DFT results

Formula & Method & Interface energy [J m⁻²] \\
\hline
IrGa in contact with BP(001) & r²SCAN & 0.64 \\
TaTe2 in contact with Ge(111) & r²SCAN & 0.60 \\
Lu3Si5 in contact with Si(110), with Al segregation & r²SCAN & 0.84 \\
RuAl in contact with β-Ga2O3(010) & r²SCAN & 0.82 \\
V3Si in contact with Si(111), with Pt segregation & r²SCAN & 0.18 \\
ScRh3 on ZnO(000-1) & r²SCAN & -2.23 \\
LaPd3 in contact with diamond(001) & r²SCAN & 4.15 \\
ZrVSi in contact with AlGaN2(0001) & r²SCAN & 0.79 \\